Cs₄RhO₄ (space group C2/m), (010) facet, 13.2 Å thick film
functional: r2SCAN+D3(BJ)-ATM
net magnetic moment μ: 0.33 μ_B/atom

NiAgF₂ (space group R3̄m), (112̄0) facet, 8.7 Å thick film
functional: HSE06
largest single-site spin moment (m_max): 1.786 μ_B